Ga1 N1, nearest-neighbor S<sub>N</sub>–N<sub>i</sub> pair, Cs geometry, charge q = 0 by r2SCAN -> bond length N-S (at the defect) 1.647 Å, net spin moment 0 μB